CrAlO₃ (R3c) | r2SCAN | volume 9.1 Å³ per atom
WV₂O₈ (Cmcm) | r²SCAN+rVV10 | volume 12.7 Å³ per atom
MgCaS₂ (R3̄m) | HSE06 | volume 20.2 Å³ per atom
BaB₃ (P4/mmm), non-spin-polarized | r²SCAN+rVV10 | volume 16.3 Å³ per atom